First-principles data

Q: What does PET-OMAD-S (machine-learned potential) give for Hg3TeSe2 in Cmc21, No. 36?
A: The modulus of rigidity (Hill average) is 12.37 GPa, the Young's modulus (Voigt–Reuss–Hill average) is 34.02 GPa, the maximum phonon frequency at Γ (simulation cell) is 172.3 cm^-1, the Poisson's ratio from the Hill-averaged bulk and shear moduli is 0.375, the vL (polycrystal) is 2.778 km s⁻¹ and the shear sound speed (polycrystalline) is 1.243 km s⁻¹.